Calculated properties

At the PBE level, the (100) surface plane of lanthanum platinum aluminum silicide (La₂PtAlSi₂) (Imm2, orthorhombic) (t_film = 6.4 Å) shows a mean nearest-neighbour (NN) spacing of 2.699 angstrom, a geometric slab thickness excluding atomic radii of 4.620 angstrom and a separation of the closest pair of atoms of 2.434 angstrom.

According to PBEsol, the (100) surface plane of titanium silicide (TiSi) (Cmmm, orthorhombic) (t_film = 5.4 Å) has a mean nearest-neighbour (NN) spacing of 2.635 angstrom, a geometric slab thickness excluding atomic radii of 3.680 angstrom and a separation of the closest pair of atoms of 2.628 angstrom.

At the PBEsol level, the (11-20) surface of TiCrSe2 (P-3m1) (5.4 Å film) shows a mean nearest-neighbour (NN) spacing of 2.479 angstrom, a geometric slab thickness excluding atomic radii of 3.842 angstrom and a separation of the closest pair of atoms of 2.428 angstrom.

At the PBEsol level, a (010) film of FeB4 (about 8 Å thick, with P for the outermost B) shows a mean nearest-neighbour (NN) spacing of 1.784 angstrom, a z_max − z_min of the atomic positions of 8.149 angstrom and a distance from a substituent to the closest unsubstituted atom of the slab of 1.933 angstrom.

At the PBE level, the (001) surface plane of hafnium titanium nitride (HfTi₂N₃) (Immm, orthorhombic) (t_film = 18.5 Å) shows a mean nearest-neighbour (NN) spacing of 2.130 angstrom, a geometric slab thickness excluding atomic radii of 16.91 angstrom and a separation of the closest pair of atoms of 2.027 angstrom.

According to PBEsol, the (112̄0) surface plane of L11 CuNi (t_film = 4.9 Å) has a mean nearest-neighbour (NN) spacing of 2.393 angstrom, a geometric slab thickness excluding atomic radii of 3.647 angstrom and a separation of the closest pair of atoms of 2.369 angstrom.

At the PBEsol level, the (101) surface plane of Bi₂O₂Se (I4/mmm, tetragonal) (t_film = 11.1 Å) shows a mean nearest-neighbour (NN) spacing of 2.354 angstrom, a geometric slab thickness excluding atomic radii of 9.614 angstrom and a separation of the closest pair of atoms of 2.158 angstrom.

At the PBE level, the (0001) surface plane of Cu₃Sn intermetallic (P6₃/mmc, hexagonal) (t_film = 8.6 Å) shows a mean nearest-neighbour (NN) spacing of 2.641 angstrom, a geometric slab thickness excluding atomic radii of 6.839 angstrom and a separation of the closest pair of atoms of 2.585 angstrom.